Computed values

A neutral K vacancy defect (site 1 of 2) in K2SrThS4 (space group P2/m, monoclinic) (48-atom supercell) was studied in r2SCAN+rVV10 (remark: doubtful), where its net spin moment of the cell equals 0.450 μB and its largest spin moment on one atom equals 0.115 μB.

Substitutional Sb on the Te site (site 1 of 2) in Ag2Ga2STe3 (space group C2, monoclinic) (1 of 12 replaced) was studied in optPBE-vdW, where its net spin moment of the cell equals 0.996 μB and its largest spin moment on one atom equals 0.193 μB.

Within DFT-PBEsol, a neutral Cu interstitial defect in RbCa2Cl5 (space group Immm, orthorhombic) (32-atom supercell) is found to have a net spin moment of the cell of 0.998 μB and a largest spin moment on one atom of 0.109 μB.

Substitutional N on the S site in MoSTe (space group Pnma, orthorhombic) (1 of 8 replaced) was studied in optB86b-vdW (remark: doubtful), where its net spin moment of the cell equals 0.313 μB and its largest spin moment on one atom equals 0.056 μB.